Compound; Case; Theory; Remark; Effective coordination number of molybdenum; Mean bond length around Mo [Å]; Effective coordination number of oxygen; Mean bond length around O [Å]
monoclinic (P21/c) Hf0.5Zr0.5O2 with La on 12.5% of the cation sites and Mo on 6.25% of the cation sites; stress-free, one quasi-random Hf13Zr13La4Mo2O64 cell; r2SCAN+rVV10; the monoclinic phase is strongly distorted; 5.3; 1.892; 2.9; 2.104